Task: estimate the OFR2 result for W5Nb3 in C2.
Answer: N(E) within ~0.2 eV of EF 0.482 states/eV per atom

Q: What does GGA-PBEsol give for ordered CdSe0.8Te0.2 in I4/mmm?
A: The N(E) within ~0.2 eV of EF is 0.272 states/eV per atom, the GH is 29.46 GPa, the aggregate Young's modulus Y (VRH) is 77.06 GPa, the elastic stiffness coefficient c11 is 104.3 GPa, the elastic stiffness coefficient c12 is 57.40 GPa and the elastic stiffness coefficient c13 is 41.52 GPa.

Task: estimate the HSE12s result for Mo2C in P-31m.
Answer: N(E) within ~0.2 eV of EF 0.505 states/eV per atom

Task: estimate the GGA-PBEsol result for Ca2LaS3 in P-3m1.
Answer: N(E) within ~0.2 eV of EF 0.266 states/eV per atom, GH 42.14 GPa, aggregate Young's modulus Y (VRH) 105.0 GPa, elastic stiffness coefficient c11 120.7 GPa, elastic stiffness coefficient c12 35.72 GPa and elastic stiffness coefficient c13 49.18 GPa

Q: What does GGA-PBEsol give for Sc4PdNi2Cu in R-3m (+0.5% biaxial strain in the (10-10) plane)?
A: The N(E) within ~0.2 eV of EF is 0.659 states/eV per atom, the E_strained − E_unstrained is 0.478 meV per atom and the average in-plane stress (tensile positive) is 0.910 GPa.

Q: What does r²SCAN give for MnLiSb in P4/nmm (remark: not the ground state)?
A: The N(E) within ~0.2 eV of EF is 0.262 states/eV per atom, the degree of spin polarisation around EF is -53.77 % and the maximum site-projected spin moment is 4.569 μB.

Q: What does GGA-PBEsol give for LaPdZn2 in R3m?
A: The N(E) within ~0.2 eV of EF is 0.660 states/eV per atom and the average electron speed at the Fermi level is 4.358 10⁵ m/s.

Q: What does r2SCAN+SOC give for ZrAgGa2 in P4/mmm?
A: The N(E) within ~0.2 eV of EF is 0.332 states/eV per atom and the average electron speed at the Fermi level is 6.773 10⁵ m/s.